Simulation summary

According to DFT (PBEsol), AgCuAl2 [Fm-3m] has a lowest optical phonon at the zone centre (negative if imaginary) of 92.94 cm⁻¹.

At the DFT (PBEsol) level, HfSiC2 [P-4m2] (-2% uniaxial strain along [100]) shows a lowest optical phonon at the zone centre (negative if imaginary) of 203.2 cm⁻¹.